DFT results

Task: estimate the DFT-HSE06 result for P incorporated on the Se sublattice (PSe) (next to 3 Cu and 1 Ge) in orthorhombic copper germanium selenide (on 1 of 15 sublattice sites).
Answer: near-Fermi-level density of states (DOS, window half-width ≈ 0.4 eV) 0.122 states/eV per atom

Task: estimate the DFT-PBEsol result for a neutral Pt antisite on the Ru site (PtRu) in RuPt (R-3m) (calculated in a cell of 32 atoms).
Answer: near-Fermi-level density of states (DOS, window half-width ≈ 0.4 eV) 1.271 states/eV per atom